First-principles data

[r2SCAN] migration of the complex of substitutional Cu and a vacancy on Rh sites along the Σ3 (111) symmetric tilt grain boundary about [1-10] in CsCl-structured RhAl (remark: not checked against measurements): defect segregation energy with respect to bulk RhAl (negative = bound) = -0.99 eV
[r2SCAN] In-Zn-O in the amorphous phase (In:Zn at. ratio 1:2), Zn atom (with a share of the trapped electrons; neighbours O at 1.98, 2.03 and 2.19 Å; nearest metal Zn at 2.60 Å; 1.46 Å from the defect) at an O vacancy with one H 2.9 Å away (charge -1; as H on metal; the missing O was bonded to 4 Zn; the metals nearest to the vacant site are Zn at 1.5 Å, Zn at 1.6 Å, Zn at 1.8 Å, Zn at 2.3 Å and Zn at 3.2 Å) (remark: a learned potential made the glass; it may ionize in a larger cell; metals trap two of the electrons, and in HSE06 such forms are almost never as stable as charge +1): change in s-orbital occupation in the atomic sphere relative to the same atom in the defect-free structure = 0.07
[r2SCAN] amorphous Ga-Zn oxide (Ga:Zn = 1:1), Zn atom (bonded to 4 O at 1.94 to 2.14 Å) (the higher in coupling of 2 such), defect-free, quenched sample 4 (remark: such values missed their lab check; a learned potential made the glass): ⁶⁷Zn quadrupole coupling C_Q (eQV_zz/h) = 18.3 MHz, ηQ = 0.46
[r2SCAN] S-doped GaP (F-43m, 7.7×10²⁰ cm⁻³, 3.12% of P sites substituted), regularly spaced neutral dopants, constrained to the pristine r2SCAN cell, no SO coupling (remark: not checked against measurements): doping-induced valence band edge shift (aligned at the host cores) = -0.069 eV, unfolded spectral weight of the valence band maximum = 98 %, proportion of the VBM wavefunction residing on S = 1.4 %, shift of the conduction band minimum on doping, referenced to the host atomic cores = -0.064 eV, Bloch character retained by the conduction band edge = 86 %, S share of the CB edge = 4.1 %
[r²SCAN on r²SCAN+rVV10 geometries] pristine am-HfO2 surface, O atom (bonded to H and C, and to Hf of the surface; donating an H bond to O) of intact adsorbed EtOH, adsorbed at a surface density of 0.84 × 10¹⁴ per cm² (remark: one small patch, and a learned potential made the glass; at best metastable, as a reacted form is lower): ground-state q_Bader(O) = -1.26 e, Bader charge of O with the core hole (hole charge included) = -0.74 e, Bader electrons gained by the adsorbate upon core-hole creation (overestimates the charge transfer) = 0.24
[RPBE ΔSCF on r²SCAN+rVV10 geometries] bare (110)-oriented molybdenum surface, surface Mo atom (bonded to 10 Mo, and to 2 C and Co of the adsorbate; 0.2 Å below the adsorbate-free surface's top heavy atom) beside intact adsorbed Co(CO)3(NO), adsorbed at a surface density of 0.89 × 10¹⁴ per cm² (remark: its lab check passed, but had no case like this): Mo 3d5/2 binding energy (referenced to the Fermi level, calibrated to one measured line) = 227.41 eV, binding energy offset of the molybdenum 3d5/2 photoemission peak from the substrate's own peak = -0.48 eV
[r2SCAN] amorphous mixed oxide of indium, gallium and zinc in the atomic proportions 3:1:1, O atom (bonded to 4 In; 2.62 Å from the defect) at an O vacancy holding one H (charge +1; as H on metal; the missing O was bonded to 2 In and 2 Zn; nearest metals Zn at 1.5 Å, In at 2.2 Å, In at 2.3 Å, Zn at 2.3 Å and Zn at 3.4 Å) (remark: not checked against measurements; a learned potential made the glass; without the cell's charged background, about 0.2 eV higher per unit of positive charge; with the core hole its sign may differ): O 1s binding energy shift in the initial-state approximation, relative to the O mean in the pristine film = -0.14 eV, O 1s binding energy shift in the initial-state approximation, relative to the same atom without the defect = -0.25 eV
[r2SCAN] substitutional N on an O site near the amorphous Al2O3/amorphous InGa3Zn2O8 interface, 5.2 Å into the amorphous Al2O3 from interface 1, at a site bonded to 4 Al, Fermi level at the VBM of amorphous InGa3Zn2O8, against N2 molecules and O2 molecules (remark: one site in one model; not checked against measurements): E_f (q = 0) = 5.21 eV, E_f (q = -1) = 6.67 eV
[HISS + one-dimensional multiphonon theory with HSE06 coupling] 4H-SiC [P63mc], vacancy of Si next to interstitial F, on the quasi-cubic site of Si, net spin 1 μB at charge -2 and 0 μB at charge -3 (remark: such values missed their lab check badly, and real capture can be far faster): direct MPE electron capture cross section at 300 K (initial charge -2) = 3.5e-19 cm²
[r2SCAN] wurtzite aluminium nitride [#186], complex formed by a germanium-for-aluminum substitution and a magnesium-for-aluminum substitution (Ge_Al–Mg_Al), most stable configuration of each charge state (remark: the pair may not be bound; not checked against measurements): lowest diagonal component of the elastic dipole tensor in its principal axes, for charge state -2 and a Fermi level at the valence band edge (positive if it swells the crystal) = 12.8 eV, second-largest principal value of the elastic dipole tensor Pij at q = -2 with the Fermi level at the valence band edge (positive sign for expansion) = 22.2 eV, P1 in the -2 charge state for EF = Ev (elastic dipole principal values ordered P1 ≥ P2 ≥ P3, positive for dilatation of the crystal) = 23.1 eV
[HSE06 on r²SCAN geometries] amorphous mixed oxide of indium, gallium and zinc in the atomic proportions 2:3:1, O atom (bonded to 2 Ga and 1 Zn at 1.81 to 2.04 Å), defect-free, melt-quenched sample 4 (remark: such values missed their lab check; a learned potential made the glass): C_Q(¹⁷O) = 4.64 MHz
[HISS] monoclinic gallium sesquioxide, sulfur-for-oxygen substitution (S_O), at the O site with 3 Ga neighbors (average distance 1.91 Å), spin moment 1 μB in the +3 charge state and 0 μB in the +2 charge state (remark: one charge is never the lowest (negative U); the host also self-traps holes; such barriers missed their lab check, and real ones can be far lower): classical barrier for hole capture at charge state +2 (configuration-coordinate diagram) = 0.00 eV, Eb (Marcus), hole capture, q = +2 = 0.01 eV
[HSE06] ordered Hf0.5Zr0.5O2 [#7], complex formed by a scandium-for-hafnium substitution and hydrogen in an interstitial position (Sc_Hf–H_i), polar orthorhombic phase, Hf and Zr in alternate (001) planes, charge +1, spin 1/2, about C1 symmetry, nucleus: Sc with 7 O at 2.05 to 2.32 Å and 1 H at 2.28 Å, part of the defect, 2.15 Å from the atom with the most spin (remark: transition-metal guests' couplings missed their lab check): smallest-magnitude principal value of the ⁴⁵Sc hyperfine tensor = -14.9 MHz, principal ⁴⁵Sc hyperfine coupling constant (second largest in magnitude) = -15.0 MHz, principal ⁴⁵Sc hyperfine coupling constant (largest in magnitude) = -15.9 MHz, ⁴⁵Sc contact hyperfine coupling due to core spin polarization = 1.64 MHz
[r2SCAN] Zn impurity at the Sigma 3 (112) symmetric tilt boundary about [1-10] in bcc W, optimal segregation site, A = 0.74 nm² per solute atom: shortest Zn-W distance from the solute = 2.70 Å, Zn solute charge from Bader analysis = -0.08 e, Zn solute Voronoi volume = 16.2 Å³
[optB88-vdW//rev-vdW-DF2] the reaction SiHOCH(CH3)2* → SiOCH(CH3)2* + H* on Si/Ti-terminated C54-TiSi2(131) (axes a < b < c) (remark: the same calculation in rev-vdW-DF2 missed its lab check): barrier height from the adsorbed reactant to the transition state = 0.56 eV
[r²SCAN on r²SCAN+rVV10 geometries] amorphous GeSe2, reaction Ge-Se + NH3 → Ge-NH2 + H-Se of one molecule with one Ge-Se bond, at the bond with the lowest transition state found (remark: barely checked against measurements; a learned potential made the glass; probably about 0.2 eV too low, to judge by coupled cluster on molecules; a higher saddle may lie on the way): ETS − E(lowest state of the molecule beside the bond) = 0.78 eV